[SOGGA11] chalcopyrite ZnSiP2 (I-42d), +1% biaxial strain in the (001) plane: energy relative to the unstrained cell = 1.166 meV/atom, mean in-plane stress, positive in tension = 1.065 GPa